Computed values

| formula | space group | system | functional | remark | result |
|---|---|---|---|---|---|
| Ga4NP2As | Pm | S substituting for N, 1 in 4 | r2SCAN+rVV10 | - | calculated ε(lowest unoccupied) − ε(highest occupied) 0.000 eV |
| intermetallic TiMnIrSn | #216 | (110) surface, 8.7 Å thick layer | DFT-LDA | - | vacuum work function 4.22 eV |
| MoSiC2 | #115 | Cr substituting for Mo (CrMo), 25% Cr doping | rSCAN | - | DOS within ~0.4 eV of EF 0.445 states/eV per atom; spin polarisation near the Fermi level 5.95 %; total spin magnetic moment of the cell 3.481 μB; highest spin moment of any atom 2.647 μB |
| intermetallic Ta3Mo | #74 | (110) surface, 7.9 Å thick layer | HSE06 hybrid DFT | - | calculated Eg 0.00 eV |
| intermetallic MgGa3 | #221 | (111) surface, 11.9 Å thick layer | PET-OMAD-S (machine-learned potential) | - | surface energy σ 0.54 J/m² |
| intermetallic Ta8Ni | #139 | - | r2SCAN meta-GGA | - | DOS within ~0.2 eV of EF 0.802 states/eV per atom |
| intermetallic Ti7CuAl6 | #10 | Mg substituting for Ti (MgTi) (site 2 of 4), 1/14 substitution | DFT-LDA | doubtful: it includes the strain energy of another functional's geometry | substitution energy E_sub 1.09 eV |
| La3ZnO | Imma | neutral O vacancy, 30-atom cell, from the pure elements | HSE06 hybrid DFT | doubtful: it includes the strain energy of another functional's geometry | energy of formation 6.61 eV |
| Sn4S5 | I4/m | - | MACE-MPA-0 (machine-learned potential) | - | bulk modulus K 51 GPa |
| Ti3VRu2Si4 (titanium vanadium ruthenium silicide) | #38 | - | PET-OMat-S (machine-learned potential) | - | volume per atom 14.4 Å³/atom |
| intermetallic SrSc4Ni5 | #123 | (110) surface, 6.8 Å thick layer | HSE06 hybrid DFT | - | calculated Eg 0.00 eV |
| Sr4TaTi3O12 | Im-3m | neutral O vacancy (next to 1 Ta and 1 Ti), 40-atom cell, from the pure elements | HSE06 hybrid DFT | doubtful: it includes the strain energy of another functional's geometry | energy of formation 6.43 eV |
| HfZrAuAg | P4mm | neutral Zr-on-Hf antisite, 32-atom cell | DFT-LDA | - | DOS within ~0.4 eV of EF 0.529 states/eV per atom |
| InCdPSe | #160 | - | r2SCAN+D4 | - | conduction-band effective mass 0.08 m_0 |
| intermetallic Ca2Ir2Al3 | #12 | - | r2SCAN+rVV10 | - | DOS within ~0.2 eV of EF 0.430 states/eV per atom |
| H2PbAlO2F3 | #2 | neutral F self-interstitial (F_i), 36-atom supercell, elemental reference states | r2SCAN meta-GGA | - | energy of formation 0.00 eV |
| intermetallic Mg9In2Al | #123 | neutral Al self-interstitial (Al_i), 48-atom supercell, elemental reference states | DFT (PBEsol) | doubtful | energy of formation 1.47 eV |
| intermetallic NiCu5Al6 | #65 | (010) surface, 18.5 Å thick layer | HSE06 hybrid DFT | doubtful: the k-mesh, or the interpolation on it, may be too coarse | vacuum work function 4.65 eV |
| Sr2NiCu | R3m | (11-20) surface, 6.2 Å film | WC | - | vacuum work function 1.95 eV |
| intermetallic RhCo | #156 | Ag substituting for Rh (AgRh) (site 5 of 7), 14.3% Ag doping | r2SCAN meta-GGA | - | length of lattice vector a 2.641 Å; unit-cell parameter c 29.48 Å; mean dopant-site bond length (CN = 12) 2.737 Å; atomic volume change ΔΩ/Ω0 1.851 % |
| ScAsO3 | #160 | neutral Sc vacancy defect (VSc), 35-atom supercell, elemental reference states | PET-OMat-S+D3(BJ) (machine-learned potential) | - | energy of formation 9.30 eV |
| Mg2YNi | - | (001) film, about 12 Å thick (on the ordered crystal's own axes) | DFT (PBEsol) | - | vacuum work function 3.25 eV |
| In3GaSe4 (indium gallium selenide) | #160 | Cd substituting for In (CdIn) (site 2 of 3), 1/12 substitution | r2SCAN+D3(BJ) | - | length of lattice vector a 3.974 Å; unit-cell parameter c 49.08 Å; mean dopant-site bond length (CN = 4) 2.657 Å; atomic volume change ΔΩ/Ω0 -1.026 % |
| ZrCu7Al5 | Cm | neutral Zr-on-Al antisite (next to 5 Al, 8 Cu and 1 Zr), 26-atom cell | r2SCAN-L | - | DOS within ~0.4 eV of EF 0.348 states/eV per atom |